Calculated properties

Compound, Case, Method, Remark, Segregation energy relative to a substitutional site in bulk Au (negative = favorable segregation) [eV]
Bi segregated at the Σ9 (221)[1-10] symmetric tilt grain boundary in fcc Au, "solute at the most compressed Au site of the GB, 1 atom per 0.77 nm²", DFT (r2SCAN), this method missed its lab check, -0.06